DFT results

formula	case	theory	remark	energy relative to the polar form [meV per 5-atom cell]
2D In₂S₃ monolayer of the α-In₂Se₃ structure type	at +4% biaxial strain, in a form with sixfold metals and the middle anion moved towards a lower metal, on the polar form's lattice	PBEsol	not checked against measurements	76.95
2D Ga₂S₃ monolayer of the α-In₂Se₃ structure type	at -2% biaxial strain, in a form with sixfold metals and the middle anion centred (AbCaB), on the polar form's lattice	r²SCAN+rVV10	not checked against measurements	344.14